First-principles data

[r2SCAN+rVV10//rev-vdW-DF2] AlH(CH₃)/Al₃Sc(111) adsorption system (Al/Sc-terminated, 8.6 CH₃/nm² preadsorbed), simulation cell of 1.16 nm² in the surface plane (remark: the same calculation in rev-vdW-DF2 missed its lab check on clean surfaces; the layer rearranges into a higher form than its reference, and a lower one may exist): formation energy with respect to solid Al and gas-phase CH₄ = 1.38 eV
[HISS] monoclinic Ga₂O₃, hafnium replacing gallium complexed with the gallium vacancy (HfGa–VGa), 4-fold O-coordinated Ga site (mean distance 1.84 Å) and 4-fold O-coordinated Ga site (mean distance 1.84 Å), total magnetic moment 1 μB for q = -1 and 0 μB for q = -2, metastable configuration for q = -2 (remark: it has rearranged away from the named sites; one charge is never the lowest (negative U); this method missed its lab check): E(-/2-) - E_VBM = 2.88 eV, E_CBM - E(-/2-) = 2.51 eV